Computed values

We ran PBEsol on a neutral strontium vacancy (V_Sr) (8-fold site) in Sr₅Si₂As (I4/mcm, no. 140) (calculated in a cell of 32 atoms) (remark: doubtful: it relaxed to a cell whose proportions differ from the given one's by over 8%) and found that its DOS near EF (about ±0.4 eV) is 0.470 states/eV per atom.
We ran r2SCAN on gallium on the aluminum site (Ga_Al) (8-fold site) in Al₃Pd₅ (Pbam, no. 55) (1 of 12 replaced) and found that its DOS near EF (about ±0.4 eV) is 0.320 states/eV per atom.
When a neutral hydrogen interstitial (Hᵢ) in Sc₃SiS₂ (Immm, no. 71) (calculated in a cell of 30 atoms) is calculated with HSE06, the DOS near EF (about ±0.4 eV) is 0.261 states/eV per atom.
When NbSi2 (P3112) is calculated with r2SCAN, the DOS near EF (about ±0.4 eV) is 0.302 states/eV per atom.
When Ti₃KO₆ (P2₁/m, no. 11) is calculated with PBEsol, the DOS near EF (about ±0.4 eV) is 0.508 states/eV per atom, the electron spin polarization in an energy window around EF is 29.22 %, the Voigt–Reuss–Hill shear modulus is 52.19 GPa, the VRH Young's modulus is 134.1 GPa, the maximum site-projected spin moment is 0.329 μ_B and the Poisson's ratio (Hill) is 0.284.
When Au₂Nb₃ (I4/mmm, no. 139) is calculated with HISS, the DOS near EF (about ±0.4 eV) is 0.468 states/eV per atom.
When zinc on the silver site (Zn_Ag) (next to 12 Ag) in Ag₇Rh (Fm3̄m, no. 225) (x_Zn = 14.3%) is calculated with SOGGA, the DOS near EF (about ±0.4 eV) is 0.402 states/eV per atom.
When Ga substituting for Sn in SnSi7 (P21/m) (1 in 8) is calculated with HISS, the DOS near EF (about ±0.4 eV) is 0.075 states/eV per atom.
When a neutral carbon vacancy (V_C) in Si₃C (P3̄m1, no. 164) (calculated in a cell of 32 atoms) is calculated with PBEsol+D3(BJ), the DOS near EF (about ±0.4 eV) is 0.179 states/eV per atom.
We ran r²SCAN+rVV10 on ordered YCu₂Ga₀.₅Al₁.₅ (P4̄m2, no. 115) and found that its DOS near EF (about ±0.4 eV) is 0.447 states/eV per atom.
We ran PBEsol on phosphorus on the tellurium site (P_Te) in CuSc₄Te (P2₁/m, no. 11) (x_P = 12.5%) and found that its DOS near EF (about ±0.4 eV) is 1.108 states/eV per atom.
When a neutral oxygen interstitial (Oᵢ) in Ir₂Ba (P4₃32, no. 212) (calculated in a cell of 24 atoms) is calculated with HSE06, the DOS near EF (about ±0.4 eV) is 0.481 states/eV per atom.
We ran r²SCAN+SOC on Nb3In (P4/mmm) and found that its DOS near EF (about ±0.4 eV) is 0.614 states/eV per atom.
We ran r²SCAN+rVV10 on Mo substituting for W (site 1 of 3) in NbW3Se6Te2 (Pm) (1 in 6) and found that its DOS near EF (about ±0.4 eV) is 0.270 states/eV per atom.
When Ti5NbNi6Ag3 (Cm) (close pair) is calculated with HSE06, the DOS near EF (about ±0.4 eV) is 0.579 states/eV per atom.
We ran LDA on gold on the nickel site (Au_Ni) in L12 Ni₃Pt (Pm3̄m, no. 221) (1 of 24 replaced) and found that its DOS near EF (about ±0.4 eV) is 1.647 states/eV per atom, its electron spin polarization in an energy window around EF is -41.51 %, its total spin magnetic moment of the cell is 16.24 μ_B and its maximum site-projected spin moment is 0.637 μ_B.
We ran HSE06 on MoNbZrN₃ (P3̄m1, no. 164) and found that its DOS near EF (about ±0.4 eV) is 0.318 states/eV per atom.
When Pd4Al (P213) is calculated with LDA, the DOS near EF (about ±0.4 eV) is 0.718 states/eV per atom.
When PtMo₃Se₃STe₄ (Cm, no. 8) is calculated with HSE06, the DOS near EF (about ±0.4 eV) is 0.193 states/eV per atom.
We ran SOGGA on CaCu12 (C2/m) and found that its DOS near EF (about ±0.4 eV) is 0.320 states/eV per atom.
When IrSrGe₃ (Fmm2, no. 42) is calculated with LDA, the DOS near EF (about ±0.4 eV) is 0.373 states/eV per atom.
We ran r2SCAN on arsenic on the germanium site (As_Ge) in Fe₃LaGe₂ (P6₃/mmc, no. 194) (1 of 12 replaced) and found that its DOS near EF (about ±0.4 eV) is 0.619 states/eV per atom, its electron spin polarization in an energy window around EF is -26.82 %, its total spin magnetic moment of the cell is 42.38 μ_B and its maximum site-projected spin moment is 2.855 μ_B.
When CuBaAs (Cmcm, no. 63) is calculated with GAM, the DOS near EF (about ±0.4 eV) is 0.167 states/eV per atom.
We ran LDA on tin on the aluminum site (Sn_Al) in AlIn₂Zr₃ (P4/mmm, no. 123) (1 of 4 replaced) and found that its DOS near EF (about ±0.4 eV) is 0.692 states/eV per atom.